Calculated properties

ωB97M-V//PBE0-D3(BJ) run on the gas-phase reaction ZnCl(NHiPr) → ZnCl + NHiPr (remark: not checked against measurements) finished: bond-breaking enthalpy at 298 K = 316.0 kJ mol⁻¹, G(products) − G(reactants) at 298 K and 1 bar = 266 kJ mol⁻¹, G(products) − G(reactants) at 500 K and 1 bar = 230 kJ mol⁻¹, G(products) − G(reactants) at 700 K and 1 bar = 195 kJ mol⁻¹
ωB97M-V//PBE0-D3(BJ) run on gas-phase reaction Hf(NMe2)3(OH) → Hf(NMe2)2(OH) + NMe2 (remark: not checked against measurements) finished: bond-breaking enthalpy at 298 K = 389.5 kJ mol⁻¹, G(products) − G(reactants) at 298 K and 1 bar = 335 kJ mol⁻¹, G(products) − G(reactants) at 500 K and 1 bar = 297 kJ mol⁻¹, G(products) − G(reactants) at 700 K and 1 bar = 259 kJ mol⁻¹
ωB97M(2)//PBE0-D3(BJ) run on gas-phase reaction ZrCl3Br → ZrCl3 + Br (remark: not checked against measurements) finished: bond-breaking enthalpy at 298 K = 407.8 kJ mol⁻¹
ωB97M(2)//PBE0-D3(BJ) run on gas-phase reaction S(NEt2)2 → S(NEt2) + NEt2 (remark: not checked against measurements) finished: bond-breaking enthalpy at 298 K = 199.4 kJ mol⁻¹
ωB97M(2)//PBE0-D3(BJ) run on gas-phase reaction GaCl2(NC4H8) → GaCl2 + NC4H8, NC4H8: pyrrolidino (remark: not checked against measurements) finished: bond-breaking enthalpy at 298 K = 313.3 kJ mol⁻¹
PBE0-D3(BJ) run on gas-phase reaction LaCl → La + Cl (remark: not checked against measurements; a ground state's spin is unsure; spin-orbit coupling is treated only roughly) finished: bond-breaking enthalpy at 298 K = 501.5 kJ mol⁻¹, reaction entropy ΔS_r (298 K, 1 bar) = 91 J/(mol K)
r2SCAN-D4//PBE0-D3(BJ) run on gas-phase reaction La(EtCp)3 → La(EtCp)2 + EtCp (remark: not checked against measurements) finished: bond-breaking enthalpy at 298 K = 393.9 kJ mol⁻¹
ωB97M-V//PBE0-D3(BJ) run on the gas-phase reaction ScCp2(SMe) → ScCp2 + SMe (remark: not checked against measurements) finished: bond-breaking enthalpy at 298 K = 339.8 kJ mol⁻¹, G(products) − G(reactants) at 298 K and 1 bar = 285 kJ mol⁻¹, G(products) − G(reactants) at 500 K and 1 bar = 249 kJ mol⁻¹, G(products) − G(reactants) at 700 K and 1 bar = 212 kJ mol⁻¹
ωB97M(2)//PBE0-D3(BJ) run on gas-phase reaction SiH3(CH2Ph) → SiH3 + CH2Ph finished: bond-breaking enthalpy at 298 K = 321.6 kJ mol⁻¹
CCSD(T)//PBE0-D3(BJ) run on the gas-phase reaction BMe2(hfac) → BMe2 + hfac, hfac: hexafluoroacetylacetonato (remark: not checked against measurements) finished: bond-breaking enthalpy at 298 K = 550.1 kJ mol⁻¹
ωB97M-V//PBE0-D3(BJ) run on gas-phase reaction ZnMe(SiCl3) → ZnMe + SiCl3 finished: bond-breaking enthalpy at 298 K = 303.6 kJ mol⁻¹, G(products) − G(reactants) at 298 K and 1 bar = 256 kJ mol⁻¹, G(products) − G(reactants) at 500 K and 1 bar = 221 kJ mol⁻¹, G(products) − G(reactants) at 700 K and 1 bar = 186 kJ mol⁻¹
ωB97M(2)//PBE0-D3(BJ) run on the gas-phase reaction Si(NMe2)3(NEtMe) → Si(NMe2)2(NEtMe) + NMe2 (remark: not checked against measurements) finished: bond-breaking enthalpy at 298 K = 421.8 kJ mol⁻¹